First-principles data

Within WC, CaGeN (P4/nmm) (uniaxial [001] strain of +3%) (remark: without LO-TO splitting) is found to have a highest zone-center phonon of 664 cm-1.
Within PET-OMat-S (machine-learned potential), D022 NbAl3 (uniaxial [100] strain of -1.5%) (remark: without LO-TO splitting) is found to have a highest zone-center phonon of 357 cm-1.
Within DFT-PBEsol, BaMoO4 (P21/m) (remark: doubtful) is found to have an electron effective mass of 3.27 m_e.
Within DFT-PBEsol, ScCuSSe (P3m1) is found to have a lowest optical phonon at the zone centre (negative if imaginary) of 95.04 cm⁻¹.
AuZn2Ge (P63/mmc) was studied in SevenNet-l3i5 (machine-learned potential), where its formation energy equals 0.03 eV/atom.
Within DFT-r2SCAN, ordered YPd2Al0.5Ga1.5 (Amm2) is found to have a density of 7.623 g/cm³, a mean distance to the nearest neighbour of 2.609 Å, a lattice constant a of 5.972 Å, a lattice constant b of 5.937 Å, a lattice constant c of 10.32 Å and a mean distance from the Pd site to its 4 nearest neighbours of 2.488 Å.
TiZr5C3 (R3) was studied in SG4, where its volume equals 16.3 Å³/atom.
CuBrCl (P2/m) was studied in DFT (LDA), where its density of states within about 0.4 eV of the Fermi level equals 0.983 states/eV per atom and its largest spin moment on one atom equals 0.000 μB.